DFT results

compound  space group  method  volume [Å³/atom]
Zr3C2  R-3m  TM  15.5